{"compound": "Na2TaVSe4", "space_group": "P-6m2, No. 187", "method": "r²SCAN", "unit-cell parameter a [angstrom]": 3.507, "unit-cell parameter c [angstrom]": 14.75}
{"compound": "SrP", "space_group": "P-62m, No. 189", "system": "Si substitutional on P (site 1 of 2), 1 in 18", "method": "r²SCAN", "total magnetization of the cell [Bohr magnetons]": 1, "highest spin magnetic moment among all atomic sites [Bohr magnetons]": 0.165}
{"compound": "BaNi2Ga2", "space_group": "I4/mmm, No. 139", "method": "PET-OMat-S (machine-learned potential)", "c44 [GPa]": 32.32, "Hill-averaged Poisson ratio": 0.321, "polycrystalline longitudinal sound velocity [km/s]": 3.267, "speed of sound (shear waves, polycrystal) [km/s]": 1.676, "elastic Debye temperature θD [K]": 207.1}
{"compound": "Ca2Pt3PdAl4", "space_group": "P-4m2, No. 115", "method": "HSE", "density of electronic states g(E) within roughly 0.4 eV on either side of the Fermi level [states/eV per atom]": 0.387}
{"compound": "copper gallium selenide", "space_group": "I-42m, No. 121", "method": "HSE", "remark": "doubtful: two programs disagree under PBEsol", "unit-cell parameter c [angstrom]": 12.79}
{"compound": "Hf2ZnN", "space_group": "R-3m, No. 166", "method": "r²SCAN", "density of electronic states g(E) within roughly 0.2 eV on either side of the Fermi level [states/eV per atom]": 0.349, "mean carrier speed at the Fermi energy [10⁵ m/s]": 4.963}
{"compound": "Pt6CuIn", "space_group": "P4/mmm", "method": "r²SCAN", "remark": "doubtful: the average over energy may be far from the value at the Fermi level itself, and can even change the other way", "density of electronic states g(E) within roughly 0.4 eV on either side of the Fermi level [states/eV per atom]": 0.791}
{"compound": "Cd2HgZn3Se6", "space_group": "P3m1", "system": "neutral H interstitial, 36-atom cell, from the pure elements", "method": "LDA", "remark": "doubtful: it includes the strain energy of another functional's geometry", "energy of formation [eV]": 1.5}
{"compound": "AgAuS2(010) surface", "space_group": "C2/m, No. 12", "system": "3.6 Å film", "method": "r²SCAN", "density of electronic states g(E) within roughly 0.2 eV on either side of the Fermi level [states/eV per atom]": 0.672}
{"compound": "La2Cu2O5", "space_group": "Pbam, No. 55", "system": "Be substitutional on Cu, 1 in 8", "method": "PET-MAD-S 1.6 (machine-learned potential)", "substitutional energy [eV]": -3.2}
{"compound": "V3Ta2NbC6", "space_group": "P4mm, No. 99", "system": "neutral Ta vacancy (site 2 of 2), 48-atom cell", "method": "optPBE-vdW", "density of electronic states g(E) within roughly 0.4 eV on either side of the Fermi level [states/eV per atom]": 0.481}
{"compound": "Zr3NO", "space_group": "R-3, No. 148", "system": "neutral Zr self-interstitial, 30-atom cell", "method": "r²SCAN", "density of electronic states g(E) within roughly 0.4 eV on either side of the Fermi level [states/eV per atom]": 0.410}
{"compound": "YWO4", "space_group": "Cmmm, No. 65", "method": "r²SCAN", "density of electronic states g(E) within roughly 0.4 eV on either side of the Fermi level [states/eV per atom]": 0.377}
{"compound": "AuZnGe", "space_group": "F-43m", "system": "Al substituting for Zn, 1 in 8", "method": "r²SCAN", "remark": "doubtful", "substitutional energy [eV]": -0.5}
{"compound": "PdAuAl4(101) surface", "space_group": "P4/mmm, No. 123", "system": "13.7 Å film", "method": "HSE", "work function Φ [eV]": 4.4}
{"compound": "Y2NiGe3", "space_group": "P6/mmm, No. 191", "system": "neutral Ge-on-Ni antisite, 24-atom cell", "method": "r²SCAN", "density of electronic states g(E) within roughly 0.4 eV on either side of the Fermi level [states/eV per atom]": 0.338}
{"compound": "Mn2Pt5Zn", "system": "(100)-oriented film, about 8 Å thick ({110} on the underlying cubic axes), with Cr for the outermost Mn", "method": "GGA-PBEsol", "mean nearest-neighbour (NN) spacing [angstrom]": 2.563, "vertical height h between the lowest and highest atoms [angstrom]": 7.353, "substituent–host NN distance in the slab [angstrom]": 2.518}
{"compound": "Sc2SnN", "system": "(11-20)-oriented film, about 10 Å thick (on the ordered crystal's own axes), with Y for the outermost Sc", "method": "WC", "work function Φ [eV]": 2.1}
{"compound": "RuBiAs(010) surface", "space_group": "P21/c, No. 14", "system": "9.7 Å film", "method": "HSE", "remark": "doubtful: it includes the strain energy of another functional's geometry", "surface formation energy [J/m²]": 0.9}
{"compound": "Ag2SbAsSe2", "space_group": "Pmn21", "method": "r²SCAN", "average nearest-neighbor distance around As (CN = 4) [angstrom]": 2.613}
{"compound": "ordered In0.75Ga0.25Sb", "space_group": "P-4m2, No. 115", "method": "HSE", "calculated largest gap near EF [eV]": 0.298, "calculated HOMO-LUMO energy gap ΔEHL [eV]": 0.298}
{"compound": "CdHg2STe2", "space_group": "Imm2, No. 44", "system": "Ga substitutional on Hg (next to 4 Te), 1 in 10", "method": "r2SCAN+SOC", "remark": "doubtful: it includes the strain energy of another functional's geometry", "substitutional energy [eV]": 0.1}
{"compound": "ZrSHCl", "space_group": "R3m, No. 160", "system": "isolated sheet, 2 layers", "method": "rev-vdW-DF2", "me* [m0]": 2.67}
{"compound": "SrGeN2", "space_group": "P21/c", "system": "(001) surface, 10.5 Å film", "method": "PET-MAD-S 1.6 (machine-learned potential)", "surface formation energy [J/m²]": 1.3}
{"compound": "Fr2NiCl6", "space_group": "Fm-3m", "system": "neutral Cu interstitial, 36-atom cell, from the pure elements", "method": "rMS-RPBEl", "remark": "doubtful: it includes the strain energy of another functional's geometry", "energy of formation [eV]": -0.7}
{"compound": "NbMoS3Se", "space_group": "Cm", "method": "r2SCAN+rVV10", "density of electronic states g(E) within roughly 0.4 eV on either side of the Fermi level [states/eV per atom]": 0.336, "spin polarization around the Fermi energy [%]": 1.46, "highest spin magnetic moment among all atomic sites [Bohr magnetons]": 0.271}
{"compound": "La3Se4", "space_group": "I-43d, No. 220", "method": "r2SCAN-L", "density of electronic states g(E) within roughly 0.4 eV on either side of the Fermi level [states/eV per atom]": 0.789}
{"compound": "Ba2SrMnSO5", "space_group": "I4mm", "method": "r²SCAN", "net magnetic moment μ [μB/atom]": 0.1}
{"compound": "silver aluminum oxide", "system": "(100)-oriented film, about 11 Å thick", "method": "r²SCAN", "EA [eV]": 4.5}
{"compound": "Ti10Si7", "space_group": "P-31m, No. 162", "method": "LDA", "density of electronic states g(E) within roughly 0.4 eV on either side of the Fermi level [states/eV per atom]": 0.752}
{"compound": "lutetium oxysulfide", "space_group": "P-3m1, No. 164", "system": "N substitutional on O, 1 in 12", "method": "r²SCAN", "total magnetization of the cell [Bohr magnetons]": 1, "highest spin magnetic moment among all atomic sites [Bohr magnetons]": 0.645}
{"compound": "TlInF3(110) surface", "space_group": "C2/m, No. 12", "system": "4.2 Å film", "method": "GGA-PBEsol", "surface formation energy [J/m²]": 0.2}